With r2SCAN+rVV10, we obtain for YCuTe2 in P63mc a maximum eigenvalue of the hole effective-mass tensor of 0.64 m_e, a separation ΔE between the top valence band and the next lower band at the hole band edge of 0.02 eV, a minimum interband spacing to the next-higher band over near-edge electron states of 0.05 eV, a smallest separation ΔE_min to the next band for near-edge hole states of 0.00 eV and an n-type Fermi surface complexity factor Nv*K* of 5.1.

With r2SCAN, we obtain for InBr in Cmcm a maximum eigenvalue of the hole effective-mass tensor of 1.04 m_e, a separation ΔE between the top valence band and the next lower band at the hole band edge of 1.35 eV, a minimum interband spacing to the next-higher band over near-edge electron states of 1.13 eV and a smallest separation ΔE_min to the next band for near-edge hole states of 1.16 eV.

With r2SCAN, we obtain for As3CsGeO6 in #146 a maximum eigenvalue of the hole effective-mass tensor of 5.55 m_e, a separation ΔE between the top valence band and the next lower band at the hole band edge of 0.70 eV, a minimum interband spacing to the next-higher band over near-edge electron states of 0.00 eV, a smallest separation ΔE_min to the next band for near-edge hole states of 0.60 eV, an energy of the lowest opposite-spin conduction state above the conduction band minimum of 0.00 eV and an absolute VBM offset between spin channels of 0.00 eV.

With r2SCAN, we obtain for BaO8Sn2V2 in #166 a maximum eigenvalue of the hole effective-mass tensor of 11.43 m_e, a separation ΔE between the top valence band and the next lower band at the hole band edge of 1.27 eV, a minimum interband spacing to the next-higher band over near-edge electron states of 0.01 eV and a smallest separation ΔE_min to the next band for near-edge hole states of 1.22 eV.

With r2SCAN+rVV10, we obtain for Ag2I2TeZn in #156 a maximum eigenvalue of the hole effective-mass tensor of 1.35 m_e, a separation ΔE between the top valence band and the next lower band at the hole band edge of 0.00 eV, a minimum interband spacing to the next-higher band over near-edge electron states of 0.89 eV, a smallest separation ΔE_min to the next band for near-edge hole states of 0.00 eV, an energy of the lowest opposite-spin conduction state above the conduction band minimum of 0.00 eV and an absolute VBM offset between spin channels of 0.00 eV.

With r2SCAN+rVV10, we obtain for YScAu2Sn2 in P-4m2 a maximum eigenvalue of the hole effective-mass tensor of 0.47 m_e, a separation ΔE between the top valence band and the next lower band at the hole band edge of 0.00 eV, a minimum interband spacing to the next-higher band over near-edge electron states of 0.00 eV, a smallest separation ΔE_min to the next band for near-edge hole states of 0.00 eV, a mean effective mass m* of the heavier charge carrier of 0.45 m_e and a contrast between the preferred directions of electrons and holes of 1.5.

With r2SCAN, we obtain for FeO2Tl in #122 a maximum eigenvalue of the hole effective-mass tensor of 9.93 m_e, a separation ΔE between the top valence band and the next lower band at the hole band edge of 0.44 eV, a minimum interband spacing to the next-higher band over near-edge electron states of 0.27 eV and a smallest separation ΔE_min to the next band for near-edge hole states of 0.21 eV.

With r2SCAN, we obtain for AgNaO in #139 a maximum eigenvalue of the hole effective-mass tensor of 7.509 m_e and a minimum same-k energy spacing between the topmost valence band and the next near the valence band maximum of 0.20 eV.

With r2SCAN+rVV10, we obtain for PdPtCl6 in P-1 (remark: or more) a maximum eigenvalue of the hole effective-mass tensor of 50 m_e and a largest effective mass of either carrier type along any direction of 50 m_e.

Calculations on CaN3W in #12 with r2SCAN yield a maximum eigenvalue of the hole effective-mass tensor of 4.95 m_e, a separation ΔE between the top valence band and the next lower band at the hole band edge of 1.02 eV, a minimum interband spacing to the next-higher band over near-edge electron states of 1.50 eV and a smallest separation ΔE_min to the next band for near-edge hole states of 0.84 eV.

Calculations on dibarium titanate in #139 with a calculation of effective masses (r2SCAN on HSE06's structure, without spin-orbit coupling) yield a maximum eigenvalue of the hole effective-mass tensor of 1.86 m_e, a separation ΔE between the top valence band and the next lower band at the hole band edge of 0.70 eV, a minimum interband spacing to the next-higher band over near-edge electron states of 0.86 eV and a smallest separation ΔE_min to the next band for near-edge hole states of 0.40 eV.

Calculations on CuI in P4/nmm with r2SCAN+rVV10 yield a maximum eigenvalue of the hole effective-mass tensor of 1.20 m_e, a separation ΔE between the top valence band and the next lower band at the hole band edge of 0.00 eV, a minimum interband spacing to the next-higher band over near-edge electron states of 1.31 eV and a smallest separation ΔE_min to the next band for near-edge hole states of 0.00 eV. Experiment gives CuI (γ, F-43m) a hole mass of 1.4 m_e.

Calculations on Al2Te5 in #12 with r2SCAN+rVV10 yield a maximum eigenvalue of the hole effective-mass tensor of 1.41 m_e, a separation ΔE between the top valence band and the next lower band at the hole band edge of 0.40 eV, a minimum interband spacing to the next-higher band over near-edge electron states of 0.34 eV, a smallest separation ΔE_min to the next band for near-edge hole states of 0.23 eV and an average in-plane hole effective mass of 0.41 m_e.

Calculations on CaPb2S4Sr in #129 with r2SCAN yield a maximum eigenvalue of the hole effective-mass tensor of 31.55 m_e, a separation ΔE between the top valence band and the next lower band at the hole band edge of 0.02 eV, a minimum interband spacing to the next-higher band over near-edge electron states of 0.00 eV, a smallest separation ΔE_min to the next band for near-edge hole states of 0.00 eV, an energy of the lowest opposite-spin conduction state above the conduction band minimum of 0.00 eV and an absolute VBM offset between spin channels of 0.00 eV.

Calculations on spinel zinc aluminum selenide with r2SCAN+rVV10 yield a maximum eigenvalue of the hole effective-mass tensor of 0.55 m_e, a separation ΔE between the top valence band and the next lower band at the hole band edge of 0.62 eV, a minimum interband spacing to the next-higher band over near-edge electron states of 0.00 eV, a smallest separation ΔE_min to the next band for near-edge hole states of 0.00 eV and a mean effective mass m* of the heavier charge carrier of 0.55 m_e.

Calculations on AsTeI in P3m1 with r2SCAN+rVV10 yield a maximum eigenvalue of the hole effective-mass tensor of 0.96 m_e, a density of states effective mass of holes mdh of 3.18 m_e, a separation ΔE between the top valence band and the next lower band at the hole band edge of 0.73 eV and a smallest separation ΔE_min to the next band for near-edge hole states of 0.59 eV.

Calculations on CaMnZnAs2 in P3m1 with r2SCAN yield a maximum eigenvalue of the hole effective-mass tensor of 0.90 m_e, a separation ΔE between the top valence band and the next lower band at the hole band edge of 0.20 eV, a minimum interband spacing to the next-higher band over near-edge electron states of 0.16 eV and a smallest separation ΔE_min to the next band for near-edge hole states of 0.14 eV.

Calculations on RhI3 in C2/m with r2SCAN+rVV10 yield a maximum eigenvalue of the hole effective-mass tensor of 4.19 m_e, a separation ΔE between the top valence band and the next lower band at the hole band edge of 0.09 eV, a minimum interband spacing to the next-higher band over near-edge electron states of 0.07 eV, a smallest separation ΔE_min to the next band for near-edge hole states of 0.00 eV, an electron effective mass along the lightest in-plane direction of 2.03 m_e and an in-plane m*e,max/m*e,min of 1.4.

Calculations on Sr2GaSbO6 in I4/m with r2SCAN yield a maximum eigenvalue of the hole effective-mass tensor of 2.62 m_e, a separation ΔE between the top valence band and the next lower band at the hole band edge of 0.00 eV, a minimum interband spacing to the next-higher band over near-edge electron states of 3.89 eV, a smallest separation ΔE_min to the next band for near-edge hole states of 0.00 eV, an energy of the lowest opposite-spin conduction state above the conduction band minimum of 0.00 eV and an absolute VBM offset between spin channels of 0.00 eV.

With r2SCAN+rVV10, we obtain for LiMnSb in #129 a maximum eigenvalue of the hole effective-mass tensor of 3.24 m_e, a separation ΔE between the top valence band and the next lower band at the hole band edge of 0.00 eV, a minimum interband spacing to the next-higher band over near-edge electron states of 0.00 eV and a smallest separation ΔE_min to the next band for near-edge hole states of 0.00 eV.

With r2SCAN+rVV10, we obtain for LiS2Sb in #92 a maximum eigenvalue of the hole effective-mass tensor of 0.72 m_e, a separation ΔE between the top valence band and the next lower band at the hole band edge of 0.28 eV, a minimum interband spacing to the next-higher band over near-edge electron states of 0.00 eV, a smallest separation ΔE_min to the next band for near-edge hole states of 0.07 eV and a mean effective mass m* of the heavier charge carrier of 0.36 m_e.

Calculations on AlBeC2Lu in #156 with r2SCAN+rVV10 yield a maximum eigenvalue of the hole effective-mass tensor of 0.57 m_e, a separation ΔE between the top valence band and the next lower band at the hole band edge of 0.00 eV, a minimum interband spacing to the next-higher band over near-edge electron states of 2.87 eV, a smallest separation ΔE_min to the next band for near-edge hole states of 0.00 eV and a limited electron density-of-states effective mass of 1.44 m_e.

Calculations on Li5CdO3 in P2/m with a calculation of effective masses (r2SCAN on HSE06's structure, without spin-orbit coupling) yield a maximum eigenvalue of the hole effective-mass tensor of 31.73 m_e, a separation ΔE between the top valence band and the next lower band at the hole band edge of 2.36 eV, a minimum interband spacing to the next-higher band over near-edge electron states of 1.27 eV, a smallest separation ΔE_min to the next band for near-edge hole states of 2.26 eV, an energy of the lowest opposite-spin conduction state above the conduction band minimum of 0.00 eV and an absolute VBM offset between spin channels of 0.00 eV.

Calculations on I6Li2Sn in #162 with r2SCAN+rVV10 yield a maximum eigenvalue of the hole effective-mass tensor of 2.68 m_e, a separation ΔE between the top valence band and the next lower band at the hole band edge of 0.15 eV, a minimum interband spacing to the next-higher band over near-edge electron states of 3.74 eV, a smallest separation ΔE_min to the next band for near-edge hole states of 0.00 eV and an average in-plane hole effective mass of 1.17 m_e.

Calculations on HLi2O2Tl in #38 with r2SCAN yield a maximum eigenvalue of the hole effective-mass tensor of 5.76 m_e, a separation ΔE between the top valence band and the next lower band at the hole band edge of 1.49 eV, a minimum interband spacing to the next-higher band over near-edge electron states of 4.22 eV, a smallest separation ΔE_min to the next band for near-edge hole states of 1.34 eV and a mean intralayer effective mass of holes with the r²SCAN functional of 0.67 m_e.

Calculations on LiCuThI6 in R3 with r2SCAN+rVV10 (remark: or more) yield a maximum eigenvalue of the hole effective-mass tensor of 50 m_e.

With r2SCAN+rVV10, we obtain for BaAgP in P63/mmc a maximum eigenvalue of the hole effective-mass tensor of 0.95 m_e, a separation ΔE between the top valence band and the next lower band at the hole band edge of 0.00 eV, a minimum interband spacing to the next-higher band over near-edge electron states of 0.06 eV, a smallest separation ΔE_min to the next band for near-edge hole states of 0.00 eV, a mean effective mass m* of the heavier charge carrier of 0.52 m_e and a contrast between the preferred directions of electrons and holes of 2.8.

Calculations on BiBr6Cs2Ga in #225 with r2SCAN+rVV10 yield a maximum eigenvalue of the hole effective-mass tensor of 0.07 m_e, a separation ΔE between the top valence band and the next lower band at the hole band edge of 2.71 eV, a minimum interband spacing to the next-higher band over near-edge electron states of 0.00 eV, a smallest separation ΔE_min to the next band for near-edge hole states of 2.61 eV, a largest effective mass of either carrier type along any direction of 0.27 m_e and a maximum DOS mass md* of the two carrier types of 0.83 m_e.

Calculations on Mn3S2Se in #139 with r2SCAN+rVV10 yield a maximum eigenvalue of the hole effective-mass tensor of 1.44 m_e, a separation ΔE between the top valence band and the next lower band at the hole band edge of 0.11 eV, a minimum interband spacing to the next-higher band over near-edge electron states of 0.10 eV and a smallest separation ΔE_min to the next band for near-edge hole states of 0.06 eV.

Calculations on HgNbO3 in #147 with r2SCAN+rVV10 yield a maximum eigenvalue of the hole effective-mass tensor of 3.77 m_e, a separation ΔE between the top valence band and the next lower band at the hole band edge of 1.00 eV, a minimum interband spacing to the next-higher band over near-edge electron states of 0.88 eV, a smallest separation ΔE_min to the next band for near-edge hole states of 0.91 eV, an energy of the lowest opposite-spin conduction state above the conduction band minimum of 0.00 eV and an absolute VBM offset between spin channels of 0.00 eV.

With r2SCAN+rVV10, we obtain for PbSnS2 in P21 a maximum eigenvalue of the hole effective-mass tensor of 1.05 m_e, a separation ΔE between the top valence band and the next lower band at the hole band edge of 1.03 eV, a minimum interband spacing to the next-higher band over near-edge electron states of 0.07 eV, a smallest separation ΔE_min to the next band for near-edge hole states of 0.85 eV and a largest effective mass of either carrier type along any direction of 1.05 m_e.

Calculations on Li3MgCd2Sb3 in Imm2 with r2SCAN yield a maximum eigenvalue of the hole effective-mass tensor of 0.45 m_e, a density of states effective mass of holes mdh of 0.92 m_e, a separation ΔE between the top valence band and the next lower band at the hole band edge of 0.02 eV and a smallest separation ΔE_min to the next band for near-edge hole states of 0.00 eV.